formula; space group; functional; F_vib(50 K) [meV per atom]; F_vib(100 K) [meV per atom]; F_vib(200 K) [meV per atom]; F_vib(298 K) [meV per atom]; F_vib(600 K) [meV per atom]; F_vib(1000 K) [meV per atom]
CaV4O10; Pmm2; r2SCAN+U; 75; 74; 66; 50; -31; -192